compound  space group  system  theory  result
(001) WCoB surface  Pnma  9.8 Å film  PBEsol  mean distance to the nearest neighbour 2.139 Å; distance between the film's outermost nuclei 8.543 Å; shortest distance between two atoms 2.013 Å
β-InSe  P6_3/mmc  2D sheet, 1 layer  PBE+D3(BJ)  mean distance to the nearest neighbour 2.662 Å; height between the outermost atoms 5.391 Å; lattice constant a 4.027 Å
(10-10) Ta2N surface  P-3m1  8.1 Å film  PBE  mean distance to the nearest neighbour 2.120 Å; distance between the film's outermost nuclei 6.675 Å; shortest distance between two atoms 2.063 Å
(100) TiSiO4 surface  Cmmm  9.4 Å film  PBEsol  mean distance to the nearest neighbour 1.780 Å; distance between the film's outermost nuclei 8.716 Å; shortest distance between two atoms 1.691 Å
TiSnSe4  P2_1/m  2D sheet, 2 layers  PBE+D3(BJ)  mean distance to the nearest neighbour 2.590 Å; height between the outermost atoms 9.307 Å; mean spacing of the layers 5.990 Å
(110) B2 CoAl surface  Pm-3m  16.2 Å film  PBE  mean distance to the nearest neighbour 2.442 Å; distance between the film's outermost nuclei 14.32 Å; shortest distance between two atoms 2.396 Å
(100) tetragonal HfO2 surface  -  5.3 Å film  PBEsol  mean distance to the nearest neighbour 2.064 Å; distance between the film's outermost nuclei 3.694 Å; shortest distance between two atoms 2.026 Å
Sn2SiGeSe4S4  -  sheet  PBE  mean distance to the nearest neighbour 2.469 Å; height between the outermost atoms 3.083 Å; lattice constant a 7.293 Å; lattice constant b 12.57 Å; mean distance from Se to its 3 nearest neighbours 2.608 Å; mean distance from S to its 3 nearest neighbours 2.527 Å
(010) ordered PdSi0.5Ge0.5 surface  Pmc2_1  18.5 Å film  r2SCAN  mean distance to the nearest neighbour 2.451 Å; distance between the film's outermost nuclei 17.42 Å; shortest distance between two atoms 2.361 Å
α-quartz SiO2  P3221  (0001) surface, 9.1 Å film  PBEsol  mean distance to the nearest neighbour 1.603 Å; distance between the film's outermost nuclei 8.179 Å; shortest distance between two atoms 1.529 Å
(010) ordered Sc0.8Al0.2N surface  Immm  4.4 Å film  r2SCAN  mean distance to the nearest neighbour 2.101 Å; distance between the film's outermost nuclei 2.625 Å; shortest distance between two atoms 1.992 Å
Y4CdAs4S  R3m  (11-20) surface, 4.5 Å film  PBE  mean distance to the nearest neighbour 2.731 Å; distance between the film's outermost nuclei 2.156 Å; shortest distance between two atoms 2.524 Å